DFT results

formula; space group; case; theory; remark; result
tetragonal BaTiO3; P4mm; Br on O's site, on the 1b site with 2 Ti neighbours at a mean 2.05 Å; r2SCAN; the perfect host is probably unstable at 0 K; Q_Bader(Br), q = +1 -0.63 e
diamond-cubic germanium; -; complex of P on a lattice site and Bi on a lattice site, at the measured lattice, charge +1, spin 1/2, about Cs symmetry, nucleus: Ge with 3 Ge at 2.42 to 2.44 Å and 1 Bi at 2.70 Å, 4.52 Å from the atom with the most spin, mean of 2 alike; DD-PBE0 on HSE06 geometries; this charge is never the stable one; atomic spin population (Voronoi partitioning) 0.080 electrons
alpha-Al2O3; R-3c; Si on Al's site next to Si on Al's site, charge -1, spin 1/2, about C3 symmetry, nucleus: Si with 3 O at 1.79 Å and 1 Si at 2.15 Å, part of the defect and with the most spin; r²SCAN on HSE06 geometries; "this charge is never the stable one; the isotropic part lacks core polarization"; "isotropic hyperfine constant a(²⁹Si) -1320 MHz; ²⁹Si dipolar hyperfine coupling T (A∥ = a_iso + 2T) -58.2 MHz"
bare Ti(0001); -; "C atom (in C5H14NSi; bonded to 3 H and Si; one of 3 alike) of reacted SiMe3(NMe2) (split into C5H14NSi (on Ti) and H (on Ti)), coverage 0.84 per nm²"; RPBE ΔSCF on r²SCAN+rVV10 geometries; "not checked against measurements; other products may be lower; the hole is probably overscreened in this small cell; a charge-transfer final state, so the main line may lie higher"; core-level C 1s binding-energy shift (relative to C bonded to 3 H and Si in gaseous SiMe3(NMe2), after adding the adsorbate-free surface's work function) -0.11 eV
regular Si-O bond near the interface of HfO2/nitrided SiO2 on Si(001); -; 1.4 Å into the amorphous SiO2 from interface 2, the first interface of SiO2 with HfO2, total charge 0, reaction: among the atoms of Si-O + a free H atom, a step that breaks Hf-O and Hf-O and forms Hf-O, Hf-O, Hf-O and O-H; LC-ωPBE; "one path at one site in one model; may include a change elsewhere in the stack; not checked against measurements"; initial-state energy relative to the neutral site and a free H atom 0.02 eV
Sn_2 on ML 1T-SnS2; -; without surface reaction; PBEsol; the same calculation in r2SCAN+rVV10 missed its lab check; energy of the heaped or upright form relative to the flat-lying form 1.45 eV
AlSb (F-43m) at a substitutional Ge doping level of 5.4×10²⁰ cm⁻³ (Al-site dopant fraction x = 3.12%); -; neutral dopants in a periodic supercell, lattice constants fixed at the undoped r2SCAN+rVV10 values, without SOC; TASK on r²SCAN geometries; not checked against measurements; "projection of the CBM state onto Ge 4.0 %; energy of the minority-spin conduction band edge relative to the majority-spin edge 0.033 eV"
interstitial copper near the interface of SiO2 on Si3N4; -; 0.5 Å into the amorphous SiO2 from interface 2, bonded to 2 N + 2 O at charge +2, bonded to 1 N + 1 O + 2 Si at charge -1; HISS; "one site in one model; a metastable level in HSE06; its depth differs with its charge; the same calculation in HSE06 missed its lab check"; +1/0 trap level above the valence band edge of amorphous Si3N4 4.16 eV